Simulation summary

compound & system & theory & remark & NQCC C_Q for ¹⁷O [MHz] \\
\hline
amorphous-phase InGaZnO$_{4}$ & O atom (bonded to 1 In, 1 Ga and 2 Zn; 3.50 Å from the defect) at an O vacancy (charge +2; the missing O was bonded to 2 In, 1 Ga and 1 Zn; nearest metals Ga at 2.1 Å, In at 2.4 Å, Zn at 2.6 Å, In at 2.8 Å and Zn at 3.2 Å) & LAK on r²SCAN geometries & such values missed their lab check; a learned potential made the glass; includes a lasting rearrangement of the glass & 2.93 \\